First-principles data

1. (0001)-oriented β-Si₃N₄ with surface concentrations of 6.0 × 10¹⁴ NH₂/cm² and 6.0 × 10¹⁴ NH/cm², surface N atom (bonded to 2 H and Si, and to In of the adsorbate; donating an H bond to N; level with the adsorbate-free surface's top heavy atom) beside the adsorbed product of the step N-H* + InMe3 → N-InMe2* + CH4, surface coverage 0.67 nm⁻²: r2SCAN+rVV10 (remark: the product may have lower forms) bond length N-H 1.02 Å, bond length N-Si 1.77 Å, bond length N-In (to the adsorbate) 2.41 Å, hydrogen-bond length from H to its acceptor (donated to N) 2.08 Å